Calculated properties

With rev-vdW-DF2, we obtain for the dissociation of adsorbed NiCl₂ into adsorbed NiCl and Cl on N(CH₃)₂-precovered Ni/Si-terminated NiSi(111) (3.5 N(CH₃)₂/nm²) (1.16 nm² of surface per periodic cell) (remark: the layer rearranges into a higher form than its reference, and a lower one may exist) a stretched Ni-Cl bond length in the TS geometry (bond breaking) of 3.02 angstrom, a magnitude of the TS imaginary frequency with the slab atoms held fixed of 62 cm^-1, a Q_ads^TS (Bader, net) of -1.27 e and a zero-point vibrational energy correction to the forward reaction barrier of -0.01 eV.
With rev-vdW-DF2, we obtain for chlorine transfer to the surface (NiCl₂* → NiCl* + Cl*) on Si-terminated NiSi₂(111) with an initial Si adatom density of 15.6 nm⁻² (1.15 nm² of surface per periodic cell) a stretched Ni-Cl bond length in the TS geometry (bond breaking) of 2.73 angstrom, a magnitude of the TS imaginary frequency with the slab atoms held fixed of 34 cm^-1, a Q_ads^TS (Bader, net) of -1.53 e and a zero-point vibrational energy correction to the forward reaction barrier of 0.00 eV.